First-principles data

DFT-HSE06 run on BaLaZn2Si2 in P-3m1, (11-20) surface, film thickness 8.5 Å (remark: doubtful: it includes the strain energy of another functional's geometry) finished: surface energy σ = 1.04 J m⁻²